Computed values

monoclinic AsSeBr (P21/m, No. 11), on the lattice of AsSeCl | r2SCAN+D3(BJ) | calculated VBM–CBM gap: 1.19 eV
KNa2LaI6 (R3), +1.5% biaxial strain in the (0001) plane, other dimensions held | DFT (PBEsol) | strain energy per atom: 1.554 meV atom⁻¹ | mean in-plane stress σ_∥ (positive = tensile): 0.381 GPa
trigonal Pd2Sn3 (P-3m1, No. 164) | r2SCAN meta-GGA | E_f: -0.28 eV per atom
chalcopyrite-type CuPN2, +1.6% uniaxial strain along [001] | r2SCAN meta-GGA | lowest optical-branch frequency at the BZ center (negative for an imaginary mode): 119.2 cm-1 | Tr(κ_L)/3 at 300 K: 16.06 W m-1 K-1 | κ_L (⊥ c, 300 K): 15.05 W m-1 K-1 | c-axis κ_lat at 300 K: 18.08 W m-1 K-1 | orientation-averaged phonon thermal conductivity at 300 K for isotopically pure material: 16.12 W m-1 K-1
CdSbO2F (P21/m), +1% biaxial strain in the (100) plane, other dimensions held | SevenNet-l3i5+D3(BJ) (machine-learned potential) (remark: without LO-TO splitting) | highest phonon wavenumber at q = 0 (without LO–TO splitting): 630 cm-1
tetragonal ZrAgCu (I4mm, No. 107) | DFT (PBEsol) | density of states within about 0.2 eV of the Fermi energy: 0.529 states/eV per atom | average electron speed at the Fermi level: 2.738 10⁵ m/s | VRH shear modulus G: 25.98 GPa | E_Hill: 73.24 GPa | C11: 140.4 GPa | C12: 139.6 GPa
TiAuIn2 (P4/mmm), -3.6% uniaxial strain along [001] | r2SCAN meta-GGA | lowest optical-branch frequency at the BZ center (negative for an imaginary mode): 55.32 cm-1
CrVO4-type TlPO4 | HSE06 hybrid DFT | calculated VBM–CBM gap: 2.56 eV
monoclinic Sc2InBN4 (Pm, No. 6) | HSE06 hybrid DFT | average distance from the B site to its 4 nearest neighbors: 1.766 Å
orthorhombic LuSi (Cmcm, No. 63) | WC (remark: doubtful: it includes the strain energy of another functional's geometry) | E_f: -0.84 eV per atom
tetragonal KNa4CuO2Se (P4/mmm, No. 123) | LDA+U | directionally averaged hole effective mass (harmonic mean): 0.813 m0
monoclinic NaZnSO4F (C2/c, No. 15) | r2SCAN meta-GGA | V/N: 11.6 Å³/atom
hexagonal HfCuGe (P63/mmc, No. 194) | r2SCAN+SOC | V/N: 15.8 Å³/atom
tetragonal ZrPtCu2 (P4/mmm, No. 123) | SevenNet-l3i5 (machine-learned potential) | bulk modulus K: 124 GPa
cubic MgZnIn4O8 (F-43m, No. 216), -2.25% uniaxial strain along [111], other dimensions held | HSE06 hybrid DFT | calculated direct band gap: 3.350 eV
cubic TaRuCoZn (F-43m, No. 216) | PET-OMat-S (machine-learned potential) | E_f: -0.29 eV per atom